Simulation summary

Calculations on a Co₃Pt₅(010) slab (Cmmm, #65) (CoPt₃ termination above Co₂Pt₂) with r²SCAN yield a vacuum work function of 5.20 eV. With r²SCAN, we obtain for a Nb₅Si₃B(101̄1) slab (P6₃/mcm, #193) (NbSi termination above NbSi and NbSi) a vacuum work function of 3.94 eV. With r²SCAN+rVV10, we obtain for a ZnInGeAs₃(001) slab (Cm, #8) (As termination above In) a vacuum work function of 3.83 eV. With r²SCAN, we obtain for a NiSbTe(001) slab (Pmn2₁, #31) (Te termination above Ni) a vacuum work function of 4.97 eV. Calculations on a LaRhSi₃(101) slab (I4mm, #107) (La termination above Si) with r²SCAN yield a vacuum work function of 1.97 eV. Calculations on a SrPtIn₆(100) slab (P4/mmm, #123) (Sr (out of SrPtIn₂) termination above 4 In) with r²SCAN yield a vacuum work function of 2.25 eV. With r²SCAN, we obtain for the (010) surface of Ca2FePtO6 (P21/c) (ending in 2 O over Ca) a vacuum work function of 5.67 eV. Calculations on a CaLaCo₂Ge₄(001) slab (Amm2, #38) (Ge termination above Ca) with r²SCAN yield a vacuum work function of 4.49 eV. With r²SCAN, we obtain for a UMn₂(100) slab (Fd3̄m, #227) (half a plane of Mn termination above U) a vacuum work function of 3.69 eV. Calculations on the (101) surface of ScRhSi (Pnma) (ending in Sc2Si over Rh) with r²SCAN yield a vacuum work function of 3.39 eV. Calculations on a Mg₃Pt(0001) slab (P6₃/mmc, #194) (Mg termination above MgPt) with r²SCAN yield a vacuum work function of 3.36 eV. Calculations on a CaPtP(001) slab (Pmc2₁, #26) (half a plane of Ca termination above Ca and P) with r²SCAN yield a vacuum work function of 2.41 eV. Calculations on the (103) surface of BaIr2P2 (I4/mmm) (ending in Ir over P) with r²SCAN yield a vacuum work function of 3.75 eV. Calculations on a EuTl₃(110) slab (Pm3̄m, #221) (EuTl termination above 2 Tl) with r²SCAN yield a vacuum work function of 2.87 eV. With r²SCAN, we obtain for a ScTi₅N₄(001) slab (C2/m, #12) (Ti termination above Ti and N) a vacuum work function of 3.79 eV. Calculations on a LaIrGe₃(001) slab (I4mm, #107) (half a plane of Ge termination above 2 Ge) with r²SCAN yield a vacuum work function of 4.91 eV. Calculations on a La₄V₅Si₄O₂₂(100) slab (C2/m, #12) (LaO₂ termination above O) with r²SCAN yield a vacuum work function of 3.49 eV. Calculations on an orthorhombic perovskite CaVO₃(100) slab (2 O termination above Ca) with r²SCAN yield a vacuum work function of 4.09 eV. Calculations on a ZrPd₂Pt₅(101) slab (I4/mmm, #139) (half a plane of Pt termination above Pt and Pt) with r²SCAN yield a vacuum work function of 5.25 eV. With r²SCAN, we obtain for a ZrFe₅P₃(001) slab (Pnma, #62) (P termination above Fe and Fe) a vacuum work function of 4.16 eV. With r²SCAN, we obtain for an AlCr₄Se₈(311) slab (F4̄3m, #216) (Cr termination above 2 Se (out of 3 Se) and Cr) a vacuum work function of 4.89 eV. With r²SCAN, we obtain for a Ta₄Zn₃(101̄1) slab (P6/mmm, #191) (half a plane of Zn termination above Ta) a vacuum work function of 4.08 eV. Calculations on a Mo₃Cr₂MnB₄(010) slab (Amm2, #38) (half a plane of B termination above MoMnB₂) with r²SCAN yield a vacuum work function of 5.13 eV. With r²SCAN, we obtain for a beta-osmium tetraphosphide(112̄) slab (2 P termination above 3 P) a vacuum work function of 5.13 eV.